Simulation summary

Fe$_3$Ni$_3$B$_2$ (P2$_1$, #4) by r2SCAN => DOS at the Fermi level 0.56 per eV per atom
Y$_6$CSe$_5$ (C2/m, #12) by r2SCAN => DOS at the Fermi level 0.40 per eV per atom
YPtGeSi (Cmcm, #63) by r2SCAN => DOS at the Fermi level 0.26 per eV per atom
LiPu$_2$Br$_6$ (P-31m, #162) by r2SCAN+rVV10 => DOS at the Fermi level 0.80 per eV per atom
Ti$_2$FeIr$_2$CuAl$_2$ (P-4m2, #115) by r2SCAN => DOS at the Fermi level 0.47 per eV per atom
LaPt2Ge3 (I4/mmm) by r2SCAN => DOS at the Fermi level 0.56 per eV per atom
ordered Ga$_{0.1875}$Al$_{0.8125}$ (Amm2, #38) by r2SCAN => DOS at the Fermi level 0.38 per eV per atom
HfPdAu (P4/nmm, #129) by r2SCAN => DOS at the Fermi level 0.31 per eV per atom
Cr$_2$Pd$_9$Sn (P4/mmm, #123) by r2SCAN => DOS at the Fermi level 0.92 per eV per atom
YRhCuGe$_2$ (I-4m2, #119) by r2SCAN => DOS at the Fermi level 0.66 per eV per atom
Sr$_2$PdZn$_5$ (Cmcm, #63) by r2SCAN => DOS at the Fermi level 0.47 per eV per atom
Fe$_6$Ge$_2$Si (P-62m, #189) by r2SCAN => DOS at the Fermi level 0.33 per eV per atom
Mg$_3$RhPt$_2$In$_3$ (P-62m, #189) by r2SCAN => DOS at the Fermi level 0.36 per eV per atom
MgZr$_4$Ag (P4/mmm, #123) by r2SCAN => DOS at the Fermi level 0.78 per eV per atom
Y3Co3Zn (Cmcm) by r2SCAN => DOS at the Fermi level 0.56 per eV per atom
La$_6$Ir$_3$Ge (P2$_1$/m, #11) by r2SCAN => DOS at the Fermi level 0.62 per eV per atom
La$_5$GeBi$_2$ (Pbam, #55) by r2SCAN+rVV10 => DOS at the Fermi level 0.91 per eV per atom
ordered TiIn$_{0.8}$Al$_{0.2}$ (P4/mmm, #123) by r2SCAN => DOS at the Fermi level 0.59 per eV per atom
YPd2In (P63/mmc) by r2SCAN => DOS at the Fermi level 0.58 per eV per atom
HfNb$_4$Ir$_5$ (P4/mmm, #123) by r2SCAN => DOS at the Fermi level 0.74 per eV per atom
Ba$_2$Bi$_3$ (P4/mbm, #127) by r2SCAN+rVV10 => DOS at the Fermi level 0.59 per eV per atom
Mn2CoRu (P4/mmm) by r2SCAN => DOS at the Fermi level 0.58 per eV per atom
AuHf$_4$S$_8$ (F-43m, #216) by r2SCAN => DOS at the Fermi level 0.28 per eV per atom
CaPtCuAl$_5$ (Imm2, #44) by r2SCAN => DOS at the Fermi level 0.24 per eV per atom